Calculated properties

Formula & Symmetry & Method & E$_{f}$ [eV/atom] \\
\hline
In2GaPAs2 & Pm & DFT-r2SCAN & -0.4 \\
ZrV$_{2}$CrC$_{4}$ (zirconium vanadium chromium carbide) & R3m, no. 160 & DFT-PBEsol & -0.4 \\
HoFe3Cu2 & P6/mmm & MACE-MPA-0 (machine-learned potential) & 0.0 \\
Y-Zn-Ga compound YZn$_{2}$Ga$_{6}$ & P6/mmm, no. 191 & DFT-r2SCAN & -0.1 \\